crystal	symmetry	case	functional	remark	result
TiNbCAs	P63mc	-	DFT-LDA	-	electronic density of states near the Fermi level (within about 0.4 eV) 0.316 states/eV per atom
Ge5S2Se2Te	Cm	(010) surface, 7.8 Å film	DFT (PBEsol)	-	average nearest-neighbor distance 2.513 Å; geometric slab thickness excluding atomic radii 6.415 Å; minimum interatomic distance 2.381 Å
CsHO	Pnma	(110)-oriented surface, 9.2 Å thick layer	DFT (PBEsol)	-	ionization potential 3.77 eV
Ta$_2$WB$_2$	P4/mbm	(100)-oriented surface, 9.1 Å thick layer	HSE06 hybrid DFT	doubtful: it includes the strain energy of another functional's geometry	surface energy γ 4.13 J m⁻²
L12 TiPt$_3$	-	Fe$_{Pt}$, 1 of 24 replaced	HSE06 hybrid DFT	doubtful: it includes the strain energy of another functional's geometry	substitutional energy 0.81 eV
Hf2Ti2GeSi7	C2	-	rev-vdW-DF2	-	electronic density of states near the Fermi level (within about 0.4 eV) 0.339 states/eV per atom
Ta3WIr4	Pmmm	Cu substituting for Ir (next to 4 Ir and 8 Ta), 1 in 16	r²SCAN+D3(BJ)	-	substitutional energy 1.48 eV
Ta$_2$NbWC$_2$	P3m1	(11-20)-oriented surface, 9.3 Å thick layer	vdW-DF3-opt2	-	electronic density of states near the Fermi level (within about 0.2 eV) 0.698 states/eV per atom
KAcSeTe	R3m	-	r2SCAN meta-GGA	-	a-axis length 4.705 Å; lattice parameter c 23.83 Å
Ti$_2$Pt$_3$S$_5$Se$_5$	P3m1	neutral S$_{Ti}$ (next to 6 S), 45 atoms/cell	v2-sregTM	-	electronic density of states near the Fermi level (within about 0.4 eV) 0.233 states/eV per atom
Sc$_2$CoAl$_4$Ge$_2$	I4/mmm	Si$_{Ge}$, 1 of 8 replaced	r2SCAN meta-GGA	-	a-axis length 4.009 Å; lattice parameter c 18.76 Å; mean dopant–neighbour distance over the 9 closest atoms 2.772 Å; relative change in mean atomic volume -0.271 %
cadmium diiodide	P-3m1	2D sheet, number of layers: 3	mBEEF	-	harmonic mean of the directional hole effective masses 0.912 m₀
Ag$_3$Cu	P-6m2	(11-20)-oriented surface, 5.6 Å thick layer	HSEsol	-	electronic density of states near the Fermi level (within about 0.2 eV) 0.312 states/eV per atom
V$_5$GaGe$_2$	I4/mcm	(101)-oriented surface, 8.5 Å thick layer	HSE06 hybrid DFT	doubtful: it includes the strain energy of another functional's geometry	surface energy γ 2.02 J m⁻²
PbZnTe$_2$	R3m	2D sheet, 1 monolayer	sX-LDA	doubtful	CBM depth below vacuum 4.39 eV
PtPdNi$_2$Ge$_4$	Pm	Ga$_{Pt}$, 1 of 4 replaced	rev-vdW-DF2	-	electronic density of states near the Fermi level (within about 0.4 eV) 0.365 states/eV per atom
ZrCoPt$_2$	I4/mmm	neutral Zr$_{Pt}$, 36 atoms/cell	DFT (PBEsol)	-	electronic density of states near the Fermi level (within about 0.4 eV) 0.754 states/eV per atom; spin polarisation near the Fermi level -45.54 %; total magnetic moment per cell 9.977 Bohr magnetons; maximum local spin moment 1.312 Bohr magnetons
La$_2$RhPdGe$_4$	Amm2	(110)-oriented surface, 7.7 Å thick layer	HISS	doubtful: it includes the strain energy of another functional's geometry	surface energy γ 1.22 J m⁻²
Ca$_5$Zn$_4$Ga	P4/mmm	(101)-oriented surface, 7.1 Å thick layer	HSE06 hybrid DFT	doubtful: it includes the strain energy of another functional's geometry	surface energy γ 0.83 J m⁻²
PbSn$_2$SSe$_2$	I4/mmm	-	B3LYP+SOC	-	computed largest gap near E$_F$ 0.363 eV; computed E$_{LUMO}$ − E$_{HOMO}$ 0.363 eV
KAuCl2	P63/mmc	(11-20)-oriented surface, 12.4 Å thick film	r2SCAN meta-GGA	-	average nearest-neighbor distance 2.476 Å; geometric slab thickness excluding atomic radii 9.695 Å; minimum interatomic distance 2.269 Å
TaSe2	Cmce	-	PET-OMat-S (machine-learned potential)	doubtful: it includes the strain energy of another functional's geometry	E$_{form}$ -0.80 eV per atom
Sc$_3$AsTe	P2$_1$/m	(100)-oriented surface, 19.2 Å thick layer	OFR2	-	work function φ 2.74 eV
θ-TaN	P-6m2	Pd substituting for Ta, 25% Pd	DFT-LDA	-	electronic density of states near the Fermi level (within about 0.4 eV) 0.331 states/eV per atom
Pt$_2$NiCu$_5$	Pbam	neutral Pt$_{Ni}$, supercell size: 32 atoms, reference: pure elements	HSE06 hybrid DFT	doubtful: it includes the strain energy of another functional's geometry	E$_{form}$ -0.26 eV
Pd$_3$CuZn	Cmcm	(001)-oriented surface, 6.1 Å thick layer	HSE06 hybrid DFT	-	electronic density of states near the Fermi level (within about 0.2 eV) 0.219 states/eV per atom
Ca4Ga2Al	R-3m	-	PET-MAD-S 1.6 (machine-learned potential)	-	atomic volume 27.8 A^3/atom
LaBrI2	P21/m	neutral La vacancy, 32-atom cell	DD-RSH-CAM	-	computed largest gap near E$_F$ 2.522 eV; computed E$_{LUMO}$ − E$_{HOMO}$ 0.527 eV; total magnetic moment per cell 3 Bohr magnetons; maximum local spin moment 0.531 Bohr magnetons
B19 TiPt	-	Zr$_{Ti}$, dopant: Zr, 6.25%	r2SCAN meta-GGA	-	electronic density of states near the Fermi level (within about 0.4 eV) 0.868 states/eV per atom
TeP$_2$O$_6$ClF	P3	-	r²SCAN+D3(BJ)	doubtful: two programs disagree under rev-vdW-DF2	harmonic mean of the directional hole effective masses 2.208 m₀
TiTa$_4$W$_5$	P4/mmm	(110)-oriented surface, 9.0 Å thick layer	r2SCAN meta-GGA	-	surface energy γ 2.92 J m⁻²
GdSI	Pmmn	-	r²SCAN+D3(BJ)	doubtful	effective mass of electrons 6.04 m₀